DFT results

SrPdTe in P-6m2
functional: RPA@r²SCAN
remark: doubtful: it includes the strain energy of another functional's geometry
E_form: -1.3 eV per atom

CaAu₅ in No. 216
functional: r²SCAN+rVV10
E_form: -0.4 eV per atom

CuHg2GaSe3S in Cm
functional: r²SCAN+SOC
E_form: -0.4 eV per atom

LaRuSn₃ in No. 107
functional: PET-OMAD-S (machine-learned potential)
E_form: -0.5 eV per atom

Ta₂Fe₂Ir₃Rh in No. 69
functional: MACE-MPA-0 (machine-learned potential)
E_form: -0.5 eV per atom

AlIn₂GaO₄F₄ in No. 8
functional: SevenNet-0 (machine-learned potential)
E_form: -2.2 eV per atom

Sn3Ge3Pb2 in R3m
functional: DFT (PBEsol)
E_form: 0.1 eV per atom

Sn₃P₄ in No. 215
functional: PET-OMat-S (machine-learned potential)
E_form: 0.1 eV per atom

Lu₂PtAl in No. 38
functional: DFT (PBEsol)
E_form: -0.8 eV per atom

PtZnIn in No. 216
functional: SCAN
E_form: -0.5 eV per atom

V2PdCuS4 in P-3m1
functional: DFT (PBEsol)
E_form: -0.8 eV per atom

SrCaAgP in No. 216
functional: PET-OMAD-S (machine-learned potential)
E_form: -0.7 eV per atom

CsBrCl₂ in No. 194
functional: PBEsol+D4
E_form: -1.2 eV per atom

PbHgSSe in No. 156
functional: r2SCAN meta-GGA
E_form: -0.4 eV per atom

SnO2 in Cc
functional: DFT-LDA
E_form: -1.4 eV per atom
observed: SnO2 (rutile, P42/mnm): formation enthalpy = -138.8 kcal/mol

Ge₃S₃Se₂Te in No. 156
functional: DFT-LDA
remark: doubtful: it includes the strain energy of another functional's geometry
E_form: -0.2 eV per atom

ScInO2 in P63/mmc
functional: HSE06 hybrid DFT
E_form: -2.4 eV per atom

K2ThCl4IBr in Cm
functional: DFT (PBEsol)
E_form: -2.0 eV per atom

LaPtSi2 in R-3m
functional: AM05
E_form: -1.0 eV per atom

Cd₂Sn₃O₈ in No. 12
functional: SevenNet-0 (machine-learned potential)
E_form: -1.5 eV per atom

ScRhPtAu in Pmmm
functional: HSE06 hybrid DFT
remark: doubtful: it includes the strain energy of another functional's geometry
E_form: -0.9 eV per atom

Y₂Pd₂CdHgGe₄ in No. 21
functional: r2SCAN meta-GGA
E_form: -0.5 eV per atom

Ti₄CuGa in No. 97
functional: HSE06 hybrid DFT
remark: doubtful: it includes the strain energy of another functional's geometry
E_form: -0.1 eV per atom

CaRhCl₆ in No. 166
functional: AM05
remark: doubtful: it includes the strain energy of another functional's geometry
E_form: -1.1 eV per atom

KAlGe in No. 187
functional: r²SCAN+rVV10
E_form: -0.2 eV per atom

Mg₃CdSTe₃ in No. 160
functional: HSE06 hybrid DFT
E_form: -1.0 eV per atom

Mo₂WMn₆Pt₃ in No. 12
functional: r2SCAN meta-GGA
remark: doubtful: it includes the strain energy of another functional's geometry
E_form: -0.1 eV per atom

SrCoRuGe₂ in No. 119
functional: r2SCAN meta-GGA
E_form: -0.4 eV per atom

InBi₃Sb₄O₁₂ in No. 1
functional: SevenNet-l3i5 (machine-learned potential)
remark: doubtful: it relaxed to a cell whose proportions differ from the given one's by over 8%
E_form: -1.3 eV per atom

Pt5Ga in P-62m
functional: optB86b-vdW
E_form: -0.2 eV per atom

Ti₃Ga₅ in No. 47
functional: PET-MAD-S 1.6 (machine-learned potential)
E_form: -0.5 eV per atom

ordered AlP₀.₁₂₅As₀.₈₇₅ in No. 160
functional: r2SCAN meta-GGA
E_form: -0.6 eV per atom